Sn2TaS6 (#12), 2D sheet, 2-layer; LDA; density of states within about 0.2 eV of the Fermi level 0.186 states/eV per atom
YGaAl2 (P4/mmm), Zn substituting for Al, 1 in 16; HSE06; substitution energy 0.03 eV
Ga2ZrHf(110) surface (#109), film 4.1 angstroms in thickness; LDA (remark: doubtful: it includes the strain energy of another functional's geometry); surface energy 1.98 J/m²
Zn2Al13Ga9Sr6 (#5), middle pair; r2SCAN+D3(BJ)-ATM (remark: doubtful); interaction energy of the pair (negative for attraction) 0.062 eV
WTaN (#129); HISS; density of states within about 0.4 eV of the Fermi level 0.215 states/eV per atom
Ga2Ge2O7(010) surface (#14), film 4.9 angstroms in thickness; LDA; electron affinity 5.94 eV
SnGe6Si (#8), V_{Si}[0], supercell size: 32 atoms, reference: pure elements; r2SCAN+rVV10; defect formation energy 1.65 eV
CuAg3Al3 (R3); SOGGA; density of states within about 0.4 eV of the Fermi level 0.291 states/eV per atom; energy of mixing from Ag4Al3 and Cu4Al3 in the R3 structure 16.33 meV/atom
orthorhombic MgSiN2 (Pna21), Co substituting for Mg, 1 in 8; HSE06; calculated widest gap near the Fermi level 4.302 eV; calculated gap between filled and empty levels 4.302 eV; net spin moment of the cell 3 μB; largest spin moment on one atom 2.558 μB [experimental value: undoped MgSiN2 (Pna21): band gap 5.6 eV (X-ray emission and absorption)]
paratellurite (tellurium dioxide), Fe_{Te}, on 1 of 16 sublattice sites; HSE06 (remark: doubtful: it includes the strain energy of another functional's geometry); substitution energy 0.42 eV
ZnHgMg2Te4(11-20) surface (#156), film 4.5 angstroms in thickness; AM05 (remark: doubtful: it includes the strain energy of another functional's geometry); surface energy 0.25 J/m²
Pt2SnO6, 2D sheet; sX-LDA; electron affinity 5.67 eV